{"formula": "sodium thiocyanate", "sg": "Pca2_1", "xc": "PBEsol", "lowest principal piezoelectric d coefficient (E ∥ polar axis) [pC/N]": -2.8, "maximum thickness-shear mode (TSM) coupling k² [%]": 2.6, "maximum effective transverse piezoelectric coefficient e31,f [C/m2]": 0.14, "highest thin-film figure of merit for energy harvesting (e31,f²/ε) [GPa]": 0.4}
{"formula": "HfSrN2", "sg": "P4/nmm", "xc": "r2SCAN", "mean atomic volume [Å³ per atom]": 17}
{"formula": "Pt3Pb2O8", "sg": "C2/m", "xc": "r2SCAN", "ΔEf [eV atom⁻¹]": -0.8}
{"formula": "fluorite calcium fluoride", "xc": "r²SCAN+rVV10", "theoretical smallest direct band-gap energy Eg,dir [eV]": 8.23, "expt.": "smallest direct gap 11.7 eV (fluorite, single crystal, Γ15-Γ1 interband transition, above exciton peak, reflection spectra)"}